First-principles data

When YAuGe in Cmc21 is calculated with optB86b-vdW (remark: doubtful), the density of states within about 0.4 eV of the Fermi level is 0.207 states/eV per atom. When Ta substituting for Hf in C15 HfZn2 (25% Ta) is calculated with r²SCAN (remark: doubtful), the density of states within about 0.4 eV of the Fermi level is 0.774 states/eV per atom. We ran RPBE on the neutral H vacancy in fcc HNi (32-atom cell) and found that its density of states within about 0.4 eV of the Fermi level is 0.614 states/eV per atom. We ran BLYP on Ga substituting for Pt (site 2 of 3) in IrPt3Si4 in Pm (8.33% Ga) and found that its density of states within about 0.4 eV of the Fermi level is 0.241 states/eV per atom. When Al12MoTi2W in I4/mmm is calculated with revTPSS, the density of states within about 0.4 eV of the Fermi level is 0.334 states/eV per atom. We ran DFT-LDA on RuAl in R-3m and found that its density of states within about 0.4 eV of the Fermi level is 0.729 states/eV per atom. When a neutral Cu interstitial defect in MoS2Se2Ta in P-6m2 (24-atom cell) is calculated with DFT-LDA, the density of states within about 0.4 eV of the Fermi level is 0.272 states/eV per atom. We ran DFT-LDA on Pb substituting for Ge (site 1 of 2) in Ge2Pd3PtSi2 in Pm (12.5% Pb) and found that its density of states within about 0.4 eV of the Fermi level is 0.274 states/eV per atom.